A Zn atom (with a share of the trapped electrons; neighbours O at 1.91, 2.00 and 2.09 Å; nearest metal In at 2.51 Å; 3.61 Å from the defect) at interstitial H (charge -1; as a hydroxyl; nearest metals Zn at 2.5 Å, In at 2.6 Å, In at 2.8 Å, Zn at 2.8 Å and In at 3.5 Å) in amorphous In-Zn oxide (In:Zn = 1:1) was studied in LAK on r2SCAN geometries (remark: such values missed their lab check; a learned potential made the glass; it may ionize in a larger cell; metals trap two of the electrons, and in HSE06 such forms are almost never as stable as charge +1; includes a lasting rearrangement of the glass), where its quadrupole coupling C_Q of ⁶⁷Zn equals -22.5 MHz and its field-gradient asymmetry η equals 0.49.
Al(C2H5)3 adsorbed on the N(CH3)2-precovered Al-terminated Al3Ta(110) surface (2.9 N(CH3)2/nm²) (in-plane cell area 1.4 nm²) was studied in rev-vdW-DF2 (remark: it may split as it lands), where its net Bader charge on the adsorbate equals -0.05 e, its work function change on adsorption equals 0.13 eV and its highest harmonic wavenumber of the adsorbate equals 2984 cm-1.
Interstitial Pd in wurtzite CdSe (P63mc) was studied in r2SCAN+rVV10 with HSE06 band edges (remark: a lower state may be missing; spin-orbit coupling matters here, and is left out; less sure for a partly filled d or f shell; a charge may not be stable), where its transition level above valence band (+2/+1) equals 0.05 eV and its transition level below conduction band (+2/+1) equals 1.53 eV.
Within DFT (r2SCAN), one excess Au atom in hydrogenated a-SiN at 20 at.% H (in the +2 charge state, mean over the most stable site of each cell) (remark: this method missed its lab check; the glass is a bond-switching model; an electronic state is unsure; charge or spin leaves the guest in some cells; the guest binds to a flaw of the glass in some cells) is found to have a distance from Au to its nearest atom of 2.13 Å.